Computed values

With transition-state theory on optB88-vdW//r²SCAN+rVV10, we obtain for the reaction O-H* + ZrCl4 → O-ZrCl3* + HCl at a full inhibitor layer of (dimethylamino)trimethylsilane (bound by SiMe3(NMe2) + H* → SiC3H9* + C2H7N; 2.5 per nm²), less one molecule per cell, on amorphous HfO2 with 6.7 OH/nm² (1.19 nm² slab cell, gas phase at 10 Pa) (remark: not checked against measurements; one patch of a glass that a learned potential made; with estimated vibrations) a log10 of the net rate per site in s⁻¹, ignoring competing reactions (150 °C) of 3.7, a log10 of the net rate per site in s⁻¹, ignoring competing reactions (250 °C) of 4.2 and a log10 of the net rate per site in s⁻¹, ignoring competing reactions (350 °C) of 4.1.